First-principles data

[LDA] Cu2HfZr2S8 in C2/m: density of states within about 0.4 eV of the Fermi level = 0.404 states/eV per atom
[GGA-PBEsol] Ga4AlSb5 in Cm (remark: doubtful: it relaxed to a cell whose proportions differ from the given one's by over 8%): elastic constant C33 = 104.4 GPa, elastic constant C44 = 26.84 GPa, Poisson's ratio (Hill average) = 0.255, Vickers hardness (empirical estimate) = 4.613 GPa, longitudinal speed of sound in a polycrystal = 4.190 km/s, transverse speed of sound in a polycrystal = 2.403 km/s
[r²SCAN] HfZrTiSiS8 in I-4: energy of formation = -1.3 eV per atom
[HSE06+D3(BJ)] TaWZr2S8 in P3m1: calculated band gap = 0.0 eV
[MACE-MPA-0 (machine-learned potential)] SrLaGa8 in C2/m (remark: without LO-TO splitting): top optical phonon = 219 cm⁻¹
[PET-OMAD-S+D3(BJ) (machine-learned potential)] SnCd2ZnSe4 in P1: bulk modulus = 44 GPa
[PET-MAD-S 1.6 (machine-learned potential)] Sc2Au2Cd3 in C2/m (remark: without LO-TO splitting): top optical phonon = 226 cm⁻¹
[rev-vdW-DF2] W2Mo2SeTe7 in P3m1: energy of formation = -0.2 eV per atom